Mn<sub>2</sub>LaSiN (Cmcm), Fe-for-Mn substitution, 1 of 12 replaced | r²SCAN (remark: not the ground state) | density of states within about 0.4 eV of the Fermi level 0.657 states/eV per atom | spin polarisation near the Fermi level 11.91 % | net spin moment of the cell 27 μB | largest spin moment on one atom 2.586 μB
WTa<sub>3</sub>O<sub>6</sub> (R3), Ti-for-Ta substitution (site 3 of 3), 1 of 12 replaced | r²SCAN (remark: doubtful: the cells may differ in a second way, such as a distortion that only some of them made, so their differences needn't come from the stated change) | density of states within about 0.4 eV of the Fermi level 0.397 states/eV per atom
AuPdV<sub>2</sub>S<sub>4</sub> (P-3m1), In-for-vanadium substitution, 1 of 8 replaced | r²SCAN+rVV10 | density of states within about 0.4 eV of the Fermi level 0.339 states/eV per atom | spin polarisation near the Fermi level 1.70 % | net spin moment of the cell 2.752 μB | largest spin moment on one atom 1.033 μB
IrYAsO (P4/nmm) | r²SCAN | density of states within about 0.4 eV of the Fermi level 0.285 states/eV per atom
WY<sub>3</sub>O<sub>7</sub> (C222<sub>1</sub>) | vdW-DF2 | density of states within about 0.4 eV of the Fermi level 0.268 states/eV per atom
CaAuZn3 (C2/c), neutral Ca vacancy, 30-atom cell | HSE | density of states within about 0.4 eV of the Fermi level 0.348 states/eV per atom
AlCo<sub>2</sub>Mn (P4/mmm) | HSE | density of states within about 0.4 eV of the Fermi level 0.569 states/eV per atom | spin polarisation near the Fermi level -37.08 % | largest spin moment on one atom 3.561 μB
Ca2MnRh3 (R-3m), neutral Rh-on-Mn antisite, 36-atom cell | r²SCAN | density of states within about 0.4 eV of the Fermi level 0.662 states/eV per atom | spin polarisation near the Fermi level 0.68 % | net spin moment of the cell 3.772 μB | largest spin moment on one atom 3.657 μB
Ta6Zn7 (R-3m), Al substituting for Zn (6-fold site), 3.57% Al | GGA-PBEsol | density of states within about 0.4 eV of the Fermi level 0.547 states/eV per atom
Sr2CaInN (P4/mmm) | optB88-vdW | density of states within about 0.4 eV of the Fermi level 0.862 states/eV per atom
CuFe<sub>2</sub>Sc<sub>5</sub> (Fmmm), Au-for-Cu substitution, 1 of 4 replaced | HISS | density of states within about 0.4 eV of the Fermi level 0.566 states/eV per atom
FeBaO<sub>3</sub> (Pm-3m), Co-for-Fe substitution, 25% Co substitution | WC | density of states within about 0.4 eV of the Fermi level 0.311 states/eV per atom | spin polarisation near the Fermi level -33.95 % | net spin moment of the cell 13.04 μB | largest spin moment on one atom 2.583 μB
Ti3Co (Cmcm), Pd substituting for Co, 1 in 6 | HSE12s | density of states within about 0.4 eV of the Fermi level 0.825 states/eV per atom
Sn<sub>2</sub>Ir (Fm-3m), Cr-for-Sn substitution, 1 of 16 replaced | HSE | density of states within about 0.4 eV of the Fermi level 0.367 states/eV per atom | spin polarisation near the Fermi level 5.37 % | net spin moment of the cell 2.903 μB | largest spin moment on one atom 3.742 μB
delafossite CoPtO<sub>2</sub>, Zn-for-Co substitution, 1 of 7 replaced | r²SCAN | density of states within about 0.4 eV of the Fermi level 0.260 states/eV per atom
barium manganese rhodium phosphide (BaMnRhP2) (F222) | r²SCAN | density of states within about 0.4 eV of the Fermi level 0.530 states/eV per atom
LaFe4Al8 (I4/mmm), neutral O interstitial, 26-atom cell | HISS | density of states within about 0.4 eV of the Fermi level 0.234 states/eV per atom | spin polarisation near the Fermi level -14.28 % | net spin moment of the cell 19.89 μB | largest spin moment on one atom 2.825 μB
Ti2GaC MAX phase (P63/mmc), F substituting for C, 1 in 8 | GGA-PBEsol | density of states within about 0.4 eV of the Fermi level 0.417 states/eV per atom
Ir<sub>8</sub>ZrY<sub>3</sub> (Cm) | HSE (remark: doubtful: the average over energy may be far from the value at the Fermi level itself, and can even change the other way) | density of states within about 0.4 eV of the Fermi level 0.517 states/eV per atom
Al<sub>5</sub>Zn<sub>2</sub>Sr (Immm), Ga-for-Al substitution (7-fold site), 1 of 20 replaced | GGA-PBEsol | density of states within about 0.4 eV of the Fermi level 0.294 states/eV per atom
ScSbS (P4/nmm) | LDA (remark: doubtful) | density of states within about 0.4 eV of the Fermi level 0.089 states/eV per atom
Hf2Mn3Fe (R-3m) | r²SCAN | density of states within about 0.4 eV of the Fermi level 0.841 states/eV per atom | spin polarisation near the Fermi level 25.11 % | largest spin moment on one atom 2.002 μB
Ti<sub>3</sub>Hf<sub>2</sub>Si<sub>4</sub> (P2<sub>1</sub>/c), Al-for-Si substitution (next to 3 Hf, 1 Si and 5 Ti), 6.25% Al substitution | HSE | density of states within about 0.4 eV of the Fermi level 0.465 states/eV per atom
TaNb2WSe8 (Imm2), neutral W-on-Nb antisite, 24-atom cell | r²SCAN (remark: doubtful: the cell's symmetry or starting geometry may have kept it from a lower structure) | density of states within about 0.4 eV of the Fermi level 0.489 states/eV per atom
V<sub>2</sub>TiZrN<sub>4</sub> (R3m), O-for-N substitution (site 4 of 8), 12.5% O substitution | r²SCAN | density of states within about 0.4 eV of the Fermi level 0.609 states/eV per atom
AlZn<sub>3</sub>Y<sub>4</sub> (Pmmm), neutral C interstitial, cell size N<sub>atoms</sub> = 32 | LDA | density of states within about 0.4 eV of the Fermi level 0.805 states/eV per atom
PtIrGe (F-43m), neutral Ge antisite on the Pt site, cell size N<sub>atoms</sub> = 24 | r²SCAN | density of states within about 0.4 eV of the Fermi level 0.271 states/eV per atom
Mo<sub>2</sub>Ti<sub>2</sub>C<sub>3</sub> (R-3m), neutral vacant Mo site, cell size N<sub>atoms</sub> = 28 | GGA-PBEsol | density of states within about 0.4 eV of the Fermi level 0.386 states/eV per atom
SnGeTe<sub>3</sub> (Ima2), Bi-for-Sn substitution, 1 of 6 replaced | TASK | density of states within about 0.4 eV of the Fermi level 0.316 states/eV per atom
SrCu2O3 (Cmmm), H substituting for O (6-fold site), 1 in 18 | HSE (remark: doubtful: the cell isn't fully relaxed) | density of states within about 0.4 eV of the Fermi level 0.237 states/eV per atom
Al<sub>2</sub>CuNiPt<sub>2</sub> (R3m) | vdW-DF2 | density of states within about 0.4 eV of the Fermi level 0.528 states/eV per atom
CuPdTe<sub>4</sub> (P2/m), P-for-Te substitution (next to 1 Cu and 2 Pd), 1 of 32 replaced | HSE | density of states within about 0.4 eV of the Fermi level 0.396 states/eV per atom